{"compound": "h-boron nitride", "space_group": "P63/mmc, No. 194", "system": "Re-on-B substitution", "method": "G₀W₀@r²SCAN + r²SCAN+rVV10 relaxation energies", "remark": "spin-orbit coupling matters here, and is left out; less sure for a partly filled d or f shell; the host's gap may be too narrow; not converged with the cell's size; not checked against measurements", "transition level above valence band (+1/0) [eV]": 2.62, "transition level above valence band (0/-1) [eV]": 4.26, "transition level above valence band (-1/-2) [eV]": 5.53}
{"compound": "elemental silicon", "system": "substitutional Li", "method": "hybrid DFT (HSE06)", "remark": "a charge may not be stable", "transition level above valence band (-1/-2) [eV]": 1.06, "transition level below conduction band (-1/-2) [eV]": 0.08}
{"compound": "2H-MoS2 (monolayer, free-standing), defect: V_Mo", "method": "r²SCAN+rVV10", "remark": "such values missed their lab check", "transition level above valence band (+1/0) [eV]": -0.05, "transition level below conduction band (+1/0) [eV]": 1.82, "transition level relative to the vacuum level (+1/0) [eV]": -6.21, "transition level above valence band (0/-1) [eV]": 0.98, "transition level below conduction band (0/-1) [eV]": 0.78, "transition level relative to the vacuum level (0/-1) [eV]": -5.18}
{"compound": "4H-carborundum", "space_group": "P63mc, No. 186", "system": "Cu-on-Si substitution, Si(h) site, total magnetization 2 μ_B (q = -1) and 1 μ_B (q = -2)", "method": "DD-r²SCAN", "transition level above valence band (-1/-2) [eV]": 2.05, "transition level below conduction band (-1/-2) [eV]": 1.45}
{"compound": "Se vacancy in free-standing monolayer 2H-WSe2 under 4% biaxial tensile strain", "method": "rev-vdW-DF2", "remark": "such values missed their lab check", "transition level above valence band (0/-1) [eV]": 1.33, "transition level below conduction band (0/-1) [eV]": -0.24, "transition level relative to the vacuum level (0/-1) [eV]": -4.09}
{"compound": "substitutional W on the Hf site in freestanding 1T-HfSe2 monolayer", "method": "rev-vdW-DF2", "remark": "such values missed their lab check", "transition level above valence band (0/-1) [eV]": 0.29, "transition level below conduction band (0/-1) [eV]": 0.28, "transition level relative to the vacuum level (0/-1) [eV]": -5.41}
{"compound": "aluminium nitride", "system": "Ru-on-Al substitution", "method": "hybrid DFT (HSE06)", "remark": "less sure for a partly filled d or f shell; the host's gap may be too narrow", "transition level above valence band (+2/+1) [eV]": 0.83, "transition level below conduction band (+2/+1) [eV]": 4.77, "transition level above valence band (+1/0) [eV]": 2.77, "transition level below conduction band (+1/0) [eV]": 2.83, "transition level above valence band (0/-1) [eV]": 3.45, "transition level below conduction band (0/-1) [eV]": 2.15}
{"compound": "cuprite red copper oxide", "system": "Mn-on-Cu substitution", "method": "hybrid DFT (HSE06)", "remark": "spin-orbit coupling matters here, and is left out; less sure for a partly filled d or f shell; this method missed its lab check", "transition level above valence band (+1/0) [eV]": 1.35, "transition level below conduction band (+1/0) [eV]": 0.68}